With RPBE on r²SCAN+rVV10 geometries, we obtain for Na/1H-MoTe$_{2}$ free-standing monolayer with one Te2 double vacancy, both Te atoms of a column removed (one Na atom) (remark: not checked against measurements) a barrier to pass through the sheet from where it lands of 1.84 eV.